Calculated properties

Within r2SCAN+rVV10, InAl2Sb3 in Cc, #9 is found to have a calculated direct band gap with SOC of 1.12 eV.

Li2PbO3 in C2/c was studied in r2SCAN, where its electron effective mass along an axis tilted 11 degrees from [101] equals 0.33 m₀, its electron effective mass along the b axis equals 0.39 m₀ and its electron effective mass along an axis tilted 11 degrees from [10−1] equals 0.43 m₀.

Within r2SCAN+U, K2SrNp2O7 in I4/mmm, #139 is found to have a magnetic moment per atom of 0.00 μB per atom.

SrFeCr2O8 in C2/m, #12 was studied in HSE06, where its calculated minimum direct band gap equals 1.45 eV.

La3PdZn2 in P4/mmm, #123 was studied in r2SCAN, where its Pd-site V_zz equals -2.23 ×10²¹ V/m², its electric field gradient asymmetry η at the palladium nucleus equals 0.00, its absolute value of eQV_zz/h at the palladium nucleus equals 35.6 MHz, its highest pure quadrupole resonance frequency of palladium equals 10.7 MHz, its Zn-site V_zz equals 0.83 ×10²¹ V/m² and its electric field gradient asymmetry η at the zinc nucleus equals 0.00.

Within HSE06, Ba4Sr2Y3Sb3O18 in P1 is found to have a calculated energy band gap of 5.69 eV.

Within r2SCAN+rVV10, NaLiPbSe2 in C2/m, #12 is found to have a mean Bader effective charge Q_B of Na of 0.85 e, a mean Bader effective charge Q_B of Li of 0.87 e, a mean Bader effective charge Q_B of Pb of 0.87 e and a mean Bader effective charge Q_B of Se of -1.29 e.

Within r2SCAN, elpasolite Cs2NaInF6 is found to have a K/G of 1.85, a compressional wave velocity of 3.77 km/s, a shear-wave speed c_s of 2.12 km/s, an average elastic wave velocity v_m of 2.35 km/s, a Debye temperature of 270 K and an amorphous limit of the lattice thermal conductivity of 0.66 W/(m·K).